With transition-state theory on RPBE with PBEsol's prefactor, we obtain for one adsorbed aluminum atom at a step with a triangular microfacet (B type) on the (0001) surface of hafnium (remark: the same calculation in r2SCAN+rVV10 missed its lab check on barriers; the program warned about an electronic state) a rate per path of descending the step by a hop (25 °C) of 0.0010 s⁻¹, a rate per path of descending the step by a hop (100 °C) of 1.4 s⁻¹, a rate per path of descending the step by a hop (250 °C) of 5300 s⁻¹ and a rate per path of descending the step by a hop (400 °C) of 500000 s⁻¹.